{"compound": "Al2In6Sb7As", "space_group": "No. 8", "method": "DFT (PBEsol)", "ΔE_mix vs. Fmm2 In8Sb7As and Fmm2 Al8Sb7As [meV per atom]": 3.552}